Simulation summary

N2O on the (0001) surface of ruthenium precovered with 2.9 PF3 species per nm², supercell area of 1.02 nm² by rev-vdW-DF2 (remark: this method missed its lab check on clean surfaces; an adsorbed state may be short-lived) → adsorption energy difference from the bare surface (positive if weaker) 0.06 eV
CH2OH on Cp-precovered Rh(111) (1.9 Cp/nm²), supercell area of 1.57 nm² by rev-vdW-DF2 (remark: this method missed its lab check on clean surfaces; the clean surface's cell may differ in width) → adsorption energy difference from the bare surface (positive if weaker) 0.13 eV
N2H4 adsorbed on Ir(211) precovered with 1.6 (MeCp) per nm², 1.82 nm² cell by r²SCAN+rVV10//rev-vdW-DF2 (remark: the same calculation in rev-vdW-DF2 missed its lab check on clean surfaces; the clean surface's cell may differ in width) → adsorption energy difference from the bare surface (positive if weaker) 0.45 eV
SiHI2 adsorbed on Si-terminated IrSi(011) (axes b < a < c) carrying 5.1 preadsorbed F per nm², supercell area of 1.57 nm² by r²SCAN+rVV10//rev-vdW-DF2 (remark: the same calculation in rev-vdW-DF2 missed its lab check on clean surfaces; an adsorbed state may be short-lived) → adsorption energy difference from the bare surface (positive if weaker) 0.12 eV